Simulation summary

reaction H2* → 2 H* on Ru(0001) precovered with 1.3 dmpd per nm², 1.59 nm² cell, dmpd: 2,4-dimethylpentadienyl | harmonic transition-state theory on r2SCAN+rVV10//rev-vdW-DF2 (remark: the same calculation in rev-vdW-DF2 missed its lab check on clean surfaces' barriers) | decadic logarithm of the forward rate coefficient in s⁻¹ at 200 °C: 12.5 | decadic logarithm of the forward rate coefficient in s⁻¹ at 300 °C: 12.6 | decadic logarithm of the forward rate coefficient in s⁻¹ at 400 °C: 12.7 | log10 of the reverse rate coefficient in s⁻¹ per surface site at 300 °C, for unit coverages of the reacting species: 7.6 | log10 of the reactive uptake coefficient at 300 °C, excluding site blocking by the layer: 0.0
reaction C<sub>2</sub>H<sub>2</sub>* + O* → CHC* + OH* on the Mo(321) surface | harmonic transition-state theory on r2SCAN+rVV10//rev-vdW-DF2 (remark: the same calculation in rev-vdW-DF2 missed its lab check on barriers) | log10 of the site-normalized forward rate constant in s⁻¹ at unit coverages, 200 °C: -1.9 | log10 of the site-normalized forward rate constant in s⁻¹ at unit coverages, 300 °C: 0.7 | log10 of the site-normalized forward rate constant in s⁻¹ at unit coverages, 400 °C: 2.6 | log10 of the reverse rate coefficient in s⁻¹ per surface site at 300 °C, for unit coverages of the reacting species: 4.3